| crystal | case | functional | remark | log10 of the rate constant from the adsorbed state in s⁻¹ at 250 °C |
|---|---|---|---|---|
| amorphous Si<sub>3</sub>N<sub>4</sub> with 4.3×10¹⁴ cm⁻² NH<sub>2</sub> and 4.3×10¹⁴ cm⁻² NH | reaction Ru(chd)(CO)3 → Ru(chd)(CO)2* + CO (Ru(chd)(CO)3 = tricarbonyl(1,3-cyclohexadiene)ruthenium) at a full inhibitor layer of acetylacetone (enol) (bound by Hacac + NH2* → C5H7O2* + NH3; 3.4 per nm²), A = 1.16 nm², P = 10 Pa | transition-state theory on rev-vdW-DF2//r²SCAN+rVV10 | not checked against measurements; from a constrained structure, not a true saddle; its edge-sharing tetrahedra may be unusually reactive; one patch of a glass that a learned potential made; the slab has a lower form; with estimated vibrations | -41.1 |
| methylated amorphous SiO<sub>2</sub> with 2.8 Si-CH<sub>3</sub>/nm² and 1.4 OH/nm² (model of SiOCH) | reaction Ru(tmm)(CO)3 → Ru(tmm)(CO)2* + CO (Ru(tmm)(CO)3 = tricarbonyl(trimethylenemethane)ruthenium) at a full inhibitor layer of butyltrihydroxysilane (bound by Si(nBu)(OH)3 → SiC4H11O3* + H*; 2.8 per nm²), less one molecule per cell,, A = 1.45 nm², P = 10 Pa | transition-state theory on rev-vdW-DF2//r²SCAN+rVV10 | not checked against measurements; from a constrained structure, not a true saddle; one patch of a glass that a learned potential made; the slab may have a lower form; with estimated vibrations | -7.0 |